Sb_4 adsorbed on NH-for-N substituted TiN(111) (the next N layer fully replaced by NH), lowest form found, unreacted with the surface; PBEsol (remark: the same calculation in r2SCAN+rVV10 missed its lab check; an idealized termination); binding energy per atom against isolated adatoms (positive if bound): 2.33 eV; energy to detach one atom as an isolated adatom: 3.55 eV; binding energy per atom against free atoms (positive if bound): 2.69 eV; energy to split into adsorbed clusters of 2 and 2 atoms: 2.97 eV
a 3-atom Ni cluster on monolayer 1T-HfS2, lowest form found, unreacted with the surface; rev-vdW-DF2 (remark: the same calculation in r2SCAN+rVV10 missed its lab check); binding energy per atom against isolated adatoms (positive if bound): -0.31 eV; energy to detach one atom as an isolated adatom: -0.14 eV; energy per atom relative to the bulk metal: 0.75 eV
clean GaN(10-10) surface with an adsorbed Ni_6 cluster, lowest form found, unreacted with the surface; r2SCAN+rVV10 (remark: this method missed its lab check; the flat form isn't level); binding energy per atom against isolated adatoms (positive if bound): 0.97 eV; energy per atom relative to the bulk metal: 1.10 eV; binding energy per atom against free atoms (positive if bound): 3.75 eV; energy to split into adsorbed clusters of 4 and 2 atoms: 1.11 eV; energy to split into adsorbed clusters of 3 and 3 atoms: 1.34 eV
clean MgO(100) surface with an adsorbed Ti_6 cluster, lowest form found, unreacted with the surface; PBEsol (remark: the same calculation in r2SCAN+rVV10 missed its lab check); binding energy per atom against isolated adatoms (positive if bound): 2.03 eV; energy to detach one atom as an isolated adatom: 2.31 eV; energy per atom relative to the bulk metal: 1.87 eV; binding energy per atom against free atoms (positive if bound): 3.95 eV; energy to split into adsorbed clusters of 4 and 2 atoms: 2.90 eV; energy to split into adsorbed clusters of 3 and 3 atoms: 3.88 eV
a 4-atom Ta cluster on bare tetragonal W2N(001), of the β-Mo2N type, lowest form found, unreacted with the surface; PBEsol (remark: the same calculation in r2SCAN+rVV10 missed its lab check; rests on an intact structure that is metastable against reacting with the surface; the surface is metastable, as it has a lower form); binding energy per atom against isolated adatoms (positive if bound): 0.74 eV; energy to detach one atom as an isolated adatom: 1.49 eV; energy per atom relative to the bulk metal: 0.86 eV; binding energy per atom against free atoms (positive if bound): 8.07 eV; energy to split into adsorbed clusters of 2 and 2 atoms: 1.96 eV
4-atom Mo nanocluster on a single-layer 1T-SnS2 nanosheet, lowest form found, unreacted with the surface; r2SCAN+rVV10 (remark: this method missed its lab check; rests on an intact structure that is metastable against reacting with the surface); binding energy per atom against isolated adatoms (positive if bound): 0.15 eV; energy to detach one atom as an isolated adatom: 1.52 eV; energy per atom relative to the bulk metal: 2.06 eV; binding energy per atom against free atoms (positive if bound): 3.93 eV; energy to split into adsorbed clusters of 2 and 2 atoms: 2.77 eV
6-atom W cluster on the Pt(111) surface, lowest form found, unreacted with the surface; RPBE (remark: the same calculation in r2SCAN+rVV10 missed its lab check; rests on an intact structure that is metastable against reacting with the surface); binding energy per atom against isolated adatoms (positive if bound): 0.35 eV; energy to detach one atom as an isolated adatom: 0.48 eV; energy per atom relative to the bulk metal: 1.41 eV; binding energy per atom against free atoms (positive if bound): 6.24 eV; energy to split into adsorbed clusters of 4 and 2 atoms: 1.19 eV; energy to split into adsorbed clusters of 3 and 3 atoms: 0.71 eV
2-atom Zn cluster on the bare α-Al2O3(0001) surface, lowest form found, unreacted with the surface; r2SCAN+rVV10 (remark: this method missed its lab check; a much lower form may have been missed); binding energy per atom against isolated adatoms (positive if bound): 0.27 eV; energy to detach one atom as an isolated adatom: 0.54 eV; energy per atom relative to the bulk metal: 1.04 eV; binding energy per atom against free atoms (positive if bound): 0.65 eV
Ru_2 on single-layer WSe2, lowest form found, unreacted with the surface; r2SCAN+rVV10 (remark: this method missed its lab check; rests on an intact structure that is metastable against reacting with the surface; the flat form isn't level); binding energy per atom against isolated adatoms (positive if bound): 0.35 eV; energy to detach one atom as an isolated adatom: 0.69 eV; energy per atom relative to the bulk metal: 4.16 eV; binding energy per atom against free atoms (positive if bound): 2.51 eV
a 6-atom Cu cluster on α-cristobalite SiO2(101) with 4.9 Cl per nm², lowest form found, unreacted with the surface; rev-vdW-DF2 (remark: the same calculation in r2SCAN+rVV10 missed its lab check); binding energy per atom against isolated adatoms (positive if bound): 1.80 eV; energy per atom relative to the bulk metal: 1.62 eV; binding energy per atom against free atoms (positive if bound): 1.98 eV; energy to split into adsorbed clusters of 3 and 3 atoms: 2.94 eV
2-atom Rh cluster on the Mo(110) surface, lowest form found, unreacted with the surface; PBEsol (remark: the same calculation in r2SCAN+rVV10 missed its lab check); binding energy per atom against isolated adatoms (positive if bound): 0.06 eV; energy to detach one atom as an isolated adatom: 0.12 eV; energy per atom relative to the bulk metal: -0.17 eV; binding energy per atom against free atoms (positive if bound): 6.84 eV
Sb ad-cluster of 6 atoms on Si(111) with full H termination, one H to each top Si atom, lowest form found, unreacted with the surface; r2SCAN+rVV10 (remark: this method missed its lab check; rests on an intact structure that is metastable against reacting with the surface); binding energy per atom against isolated adatoms (positive if bound): 2.17 eV; energy to detach one atom as an isolated adatom: 2.67 eV; binding energy per atom against free atoms (positive if bound): 2.32 eV; energy to split into adsorbed clusters of 4 and 2 atoms: 1.44 eV; energy to split into adsorbed clusters of 3 and 3 atoms: 2.76 eV